With r2SCAN meta-GGA, we obtain for Sr2LaW2N6 (I4/mmm) (temperature: 300) (remark: without scattering by electrons; metallic, and in good metals electrons carry most of the heat; the lattice part leaves out scattering by electrons, so may be too high) a LTC in the direction of easiest heat flow at room temperature from the phonon Boltzmann equation at the r2SCAN level of 13.83 W/mK, an isotopically pure average lattice thermal conductivity at room temperature (r2SCAN, BTE) of 11.27 W/mK, a κph,a (300 K, r2SCAN BTE) of 13.83 W/mK, a κL along b at room temperature (r2SCAN, phonon BTE) of 13.83 W/mK and a lattice thermal conductivity along [001] at room temperature obtained by solving the BTE with r2SCAN force constants of 5.96 W/mK.
With r2SCAN meta-GGA, we obtain for MgTa2O6 (R3) (temperature: 300) a LTC in the direction of easiest heat flow at room temperature from the phonon Boltzmann equation at the r2SCAN level of 10.77 W/mK, an isotopically pure average lattice thermal conductivity at room temperature (r2SCAN, BTE) of 9.84 W/mK, a relative weight of four-phonon processes in the scattering of heat-conducting phonons at room temperature (r2SCAN Boltzmann transport) of 3.5 %, a phonon mean free path at 50% cumulative lattice thermal conductivity at room temperature (BTE, r2SCAN) of 52.0 nm, a κph,a (300 K, r2SCAN BTE) of 9.35 W/mK and a κL along b at room temperature (r2SCAN, phonon BTE) of 9.35 W/mK.
Calculations on YCu16In8B7Se32 (P-4) (temperature: 300) with r2SCAN meta-GGA yield a LTC in the direction of easiest heat flow at room temperature from the phonon Boltzmann equation at the r2SCAN level of 1.01 W/mK, an isotopically pure average lattice thermal conductivity at room temperature (r2SCAN, BTE) of 1.00 W/mK, a relative weight of four-phonon processes in the scattering of heat-conducting phonons at room temperature (r2SCAN Boltzmann transport) of 15.2 %, a phonon mean free path at 50% cumulative lattice thermal conductivity at room temperature (BTE, r2SCAN) of 49.1 nm, a κph,a (300 K, r2SCAN BTE) of 0.96 W/mK and a κL along b at room temperature (r2SCAN, phonon BTE) of 0.96 W/mK.
With r²SCAN+rVV10, we obtain for Rb2HfTe3 (P21/c) (temperature: 300) a LTC in the direction of easiest heat flow at room temperature from the phonon Boltzmann equation at the r2SCAN level of 0.58 W/mK, an isotopically pure average lattice thermal conductivity at room temperature (r2SCAN, BTE) of 0.38 W/mK, a relative weight of four-phonon processes in the scattering of heat-conducting phonons at room temperature (r2SCAN Boltzmann transport) of 14.1 %, a phonon mean free path at 50% cumulative lattice thermal conductivity at room temperature (BTE, r2SCAN) of 4.7 nm, a κph,a (300 K, r2SCAN BTE) of 0.36 W/mK and a κL along b at room temperature (r2SCAN, phonon BTE) of 0.30 W/mK.
With r2SCAN meta-GGA, we obtain for B2 ScAl (Pm-3m) (temperature: 300) (remark: without scattering by electrons; metallic, and in good metals electrons carry most of the heat; the lattice part leaves out scattering by electrons, so may be too high) a LTC in the direction of easiest heat flow at room temperature from the phonon Boltzmann equation at the r2SCAN level of 15.47 W/mK, an isotopically pure average lattice thermal conductivity at room temperature (r2SCAN, BTE) of 15.47 W/mK, a κph,a (300 K, r2SCAN BTE) of 15.47 W/mK, a κL along b at room temperature (r2SCAN, phonon BTE) of 15.47 W/mK and a lattice thermal conductivity along [001] at room temperature obtained by solving the BTE with r2SCAN force constants of 15.47 W/mK.
With r2SCAN meta-GGA, we obtain for Nb4CoGa (P4/mcc) (temperature: 300) (remark: without scattering by electrons; metallic, and in good metals electrons carry most of the heat; the lattice part leaves out scattering by electrons, so may be too high) a LTC in the direction of easiest heat flow at room temperature from the phonon Boltzmann equation at the r2SCAN level of 20.44 W/mK, an isotopically pure average lattice thermal conductivity at room temperature (r2SCAN, BTE) of 16.07 W/mK, a κph,a (300 K, r2SCAN BTE) of 13.78 W/mK, a κL along b at room temperature (r2SCAN, phonon BTE) of 13.78 W/mK and a lattice thermal conductivity along [001] at room temperature obtained by solving the BTE with r2SCAN force constants of 20.44 W/mK.
With r²SCAN+rVV10, we obtain for CsCdAs (P4/nmm) (temperature: 300) a LTC in the direction of easiest heat flow at room temperature from the phonon Boltzmann equation at the r2SCAN level of 2.21 W/mK, an isotopically pure average lattice thermal conductivity at room temperature (r2SCAN, BTE) of 1.74 W/mK, a relative weight of four-phonon processes in the scattering of heat-conducting phonons at room temperature (r2SCAN Boltzmann transport) of 9.3 %, a phonon mean free path at 50% cumulative lattice thermal conductivity at room temperature (BTE, r2SCAN) of 19.7 nm, a κph,a (300 K, r2SCAN BTE) of 2.21 W/mK and a κL along b at room temperature (r2SCAN, phonon BTE) of 2.21 W/mK.
With r²SCAN+rVV10, we obtain for NaTaTe2 (P63/mmc) (temperature: 300) a LTC in the direction of easiest heat flow at room temperature from the phonon Boltzmann equation at the r2SCAN level of 4.48 W/mK, an isotopically pure average lattice thermal conductivity at room temperature (r2SCAN, BTE) of 3.74 W/mK, a relative weight of four-phonon processes in the scattering of heat-conducting phonons at room temperature (r2SCAN Boltzmann transport) of 7.0 %, a phonon mean free path at 50% cumulative lattice thermal conductivity at room temperature (BTE, r2SCAN) of 19.2 nm, a κph,a (300 K, r2SCAN BTE) of 4.48 W/mK and a κL along b at room temperature (r2SCAN, phonon BTE) of 4.48 W/mK.